hexagonal AlCOSc (P6_3mc); r2SCAN; rms displacement along one axis (Sc, 0 K): 4.0 pm; rms displacement along one axis (Sc, 300 K): 6.1 pm
PbCl2-type ThS2 (Pnma), at 300 K; r2SCAN; frequency below which heat is carried in 100 nm grains (50%): 56 cm-1; frequency below which heat is carried in 100 nm grains (90%): 211 cm-1
tetragonal barium hafnium sulfide Ba3Hf2S7 (I4/mmm); r2SCAN with spin–orbit coupling (remark: The undoped crystal's own electrons and holes change the coefficient by 10 μV/K or more up to 10¹⁸ per cm³ at 900 K, and the second set's often at heavier doping and lower temperature too. Those values hang on the gap, and on giving electrons and holes the same relaxation time. r2SCAN usually makes a gap too narrow. HSE06 gives these bands a gap of 1.49 eV); undoped conductivity over relaxation time (a, 600 K): 0.00079 ×10¹⁸ per Ω m s; undoped conductivity over relaxation time (a, 900 K): 0.040 ×10¹⁸ per Ω m s; undoped conductivity over relaxation time (c, 600 K): 8.1e-05 ×10¹⁸ per Ω m s; undoped conductivity over relaxation time (c, 900 K): 0.0026 ×10¹⁸ per Ω m s
tetragonal GeMgN2 (I-42d), holes; r2SCAN with spin–orbit coupling; Seebeck coefficient at 900 K (doping 1e+18 per cm³): 840 μV/K; Seebeck coefficient at 900 K (doping 1e+19 per cm³): 642 μV/K; Seebeck coefficient at 900 K (doping 1e+20 per cm³): 445 μV/K; Seebeck coefficient at 900 K (doping 1e+21 per cm³): 253 μV/K
monoclinic FLuO3Se (P2_1/m), conduction electrons; HSE06 with spin–orbit coupling; Seebeck coefficient at 600 K (doping 1e+18 per cm³): -657 μV/K; Seebeck coefficient at 600 K (doping 1e+19 per cm³): -459 μV/K; Seebeck coefficient at 600 K (doping 1e+20 per cm³): -265 μV/K; Seebeck coefficient at 600 K (doping 1e+21 per cm³): -101 μV/K
orthorhombic barium strontium oxide Ba2SrO3 (Immm), holes; HSE06 with spin–orbit coupling; Seebeck coefficient at 600 K (doping 1e+18 per cm³): 757 μV/K; Seebeck coefficient at 600 K (doping 1e+19 per cm³): 559 μV/K; Seebeck coefficient at 600 K (doping 1e+20 per cm³): 361 μV/K; Seebeck coefficient at 600 K (doping 1e+21 per cm³): 163 μV/K
monoclinic yttrium aluminum silicide Y2Al3Si2 (C2/m); r2SCAN; highest phonon frequency: 405 cm-1; mean phonon frequency: 224 cm-1; Debye temperature of the mean phonon frequency: 429 K; widest phonon gap: 46 cm-1; zero point energy: 41.6 meV/atom; isochoric specific heat at 298 K: 0.499 J/(g K)
1T-Se2Zr (P-3m1), calculated at 600 K; r2SCAN+rVV10; cubic forces at classical thermal displacements percent of harmonic: 26; four phonon percent of heat carrying phonons scattering: 12; tunnelling percent of conductivity: 3
hexagonal sodium selenide Na2Se2 (P6_3/mmc), conduction electrons; HSE06 with spin–orbit coupling; Seebeck coefficient at 900 K (doping 1e+18 per cm³): -525 μV/K; Seebeck coefficient at 900 K (doping 1e+19 per cm³): -330 μV/K; Seebeck coefficient at 900 K (doping 1e+20 per cm³): -160 μV/K
Ba2GeP2 (P21/c), holes; HSE06 with spin–orbit coupling; Seebeck coefficient at 600 K (doping 1e+18 per cm³): 656 μV/K; Seebeck coefficient at 600 K (doping 1e+19 per cm³): 459 μV/K; Seebeck coefficient at 600 K (doping 1e+20 per cm³): 268 μV/K; Seebeck coefficient at 600 K (doping 1e+21 per cm³): 102 μV/K
monoclinic BS3Tl (P2_1/c); r2SCAN; strongest infrared line: 635 cm-1; strongest infrared line's intensity: 309 km/mol; total infrared intensity: 1091 km/mol; highest polar longitudinal frequency: 749 cm-1
tetragonal zirconium titanium tin oxide ZrTiSnO6 (P4_2nm); r2SCAN; electron Frohlich coupling: 2.82; electron polaron binding: 240 meV; electron polaron mass: 2.7 m_e; hole Frohlich coupling: 3.03; hole polaron binding: 259 meV; hole polaron mass: 3.5 m_e
tetragonal magnesium indium aluminum selenide MgInAlSe4 (I-4); r2SCAN and r2SCAN+rVV10; electronic permittivity: 5.40; ionic permittivity: 2.83; refractive index: 2.32; birefringence: 0.036; reflectance below the gap: 0.159; electronic polarisability: 26.7 Å³ per formula unit
Ce2RhIn8 (P4/mmm); r2SCAN; mean on site force constant (Ce): 124 N/m; mean on site force constant (Rh): 125 N/m; mean on site force constant (In): 75 N/m
orthorhombic rubidium cadmium oxide Rb2CdO2 (Pbcn), conduction electrons; HSE06 with spin–orbit coupling; Seebeck coefficient at 300 K (doping 1e+18 per cm³): -370 μV/K; Seebeck coefficient at 300 K (doping 1e+19 per cm³): -183 μV/K; Seebeck coefficient at 300 K (doping 1e+20 per cm³): -53 μV/K
double perovskite Ba2MoNiO6; PBEsol+U; highest polar longitudinal frequency: 705 cm-1